Computed values

Co7Ti2 [Fmmm]; DFT-PBEsol; D(E) averaged from about 0.2 eV below to about 0.2 eV above EF: 1.361 states/eV per atom; spin polarisation near the Fermi level: -53.01 %; GH: 72.41 GPa; VRH Young's modulus: 195.1 GPa; highest spin magnetic moment among all atomic sites: 1.311 μB; Poisson's ratio νH in the Hill approximation: 0.347